Computed values

Calculations on the gas-phase reaction La(vinyl)Cl2 → LaCl2 + vinyl with PBE0-D3(BJ) yield a La-C bond length to the leaving ligand in the reactant of 2.401 Å, a summed Wiberg-Mayer bond order to the departing ligand of 0.82, a relaxed bond force constant k_relaxed for the bond that dissociates of 160 N/m, a sum of Bader atomic charges over the leaving ligand in the reactant of -0.58 e and a vertical electronic dissociation energy (unrelaxed fragments) of 362 kJ mol⁻¹.
With PBE0-D3(BJ), we obtain for the gas-phase reaction LaMeCl2 → LaCl2 + Me a La-C bond length to the leaving ligand in the reactant of 2.421 Å, a summed Wiberg-Mayer bond order to the departing ligand of 0.90, a relaxed bond force constant k_relaxed for the bond that dissociates of 133 N/m, a sum of Bader atomic charges over the leaving ligand in the reactant of -0.59 e and a vertical electronic dissociation energy (unrelaxed fragments) of 317 kJ mol⁻¹.